crystal  symmetry  functional  shear modulus [GPa]  Young's modulus [GPa]
triclinic Al13 Li12 O26  P1  DFT-r2SCAN  106  256
orthorhombic Ir2 Os1 W1  Cmcm  DFT-r2SCAN  238  594
tetragonal ordered Mg₀.₆Zn₀.₄O  I4/mmm  DFT-r2SCAN  107  267
rhombohedral O6 Y3 Zr1  R-3  DFT-r2SCAN  62  163